Calculations on C incorporated interstitially just under the mixed Al–Ru termination of RuAl(110) (C areal density 1.3 nm⁻², energetically preferred site in the top 2.15 Å of the solid) with rev-vdW-DF2 yield a vibrational wavenumber of C in the frozen host (lowest of its three modes) of 496 cm⁻¹, a middle of the three vibrational frequencies of C (host atoms fixed) of 530 cm⁻¹ and a highest of the three vibrational frequencies of C (host atoms fixed) of 675 cm⁻¹. Calculations on subsurface interstitial C under the Al-terminated γ-TiAl(110) surface (indices of the four-atom cell, 1.5 C atoms/nm², most stable site 2.15 to 5 Å deep) with rev-vdW-DF2 yield a vibrational wavenumber of C in the frozen host (lowest of its three modes) of 574 cm⁻¹, a middle of the three vibrational frequencies of C (host atoms fixed) of 613 cm⁻¹ and a highest of the three vibrational frequencies of C (host atoms fixed) of 646 cm⁻¹.